DFT results

Formula	Symmetry	System	Theory	Work function φ [eV]
orthorhombic ZnCoPdO4(101) slab	No. 74	outermost layer Co, subsurface Zn	DFT (r2SCAN)	2.9
DyCr6Ge6	Amm2	(011) surface, ending in 2 Ge over Dy	DFT (r2SCAN)	3.9
orthorhombic Sc2InSe4(001) slab	No. 63	outermost layer InSe, subsurface Se	DFT (r2SCAN)	4.6
orthorhombic Ca2RhPtZn(011) slab	No. 44	outermost layer a half-occupied layer of Zn, subsurface Pt	DFT (r2SCAN)	3.5
tetragonal YbIrIn5(100) slab	No. 123	outermost layer 3 In, subsurface YbIrIn2	DFT (r2SCAN)	4.4
tetragonal PrNi2P2(101) slab	No. 139	outermost layer P, subsurface Ni	DFT (r2SCAN)	4.7
cubic HoCu4Ag(110) slab	No. 216	outermost layer HoCu2Ag, subsurface 2 Cu	DFT (r2SCAN)	3.4
tetragonal ZrRh2Pt(001) slab	No. 123	outermost layer a half-occupied layer of Rh, subsurface ZrPt	DFT (r2SCAN)	4.2